DFT results

Task: estimate the rev-vdW-DF2 result for a (100)-oriented Pd6 Si1 Zn1 surface (space group No. 139) (film 10.1 angstroms in thickness) (remark: doubtful).
Answer: electronic DOS in a window of about ±0.2 eV centered on the Fermi energy 0.559 states/eV per atom

Task: estimate the r²SCAN result for a (110)-oriented Co1 Ga1 Ti2 surface (space group No. 123) (film 9.8 angstroms in thickness).
Answer: surface energy per unit area 1.75 J m-2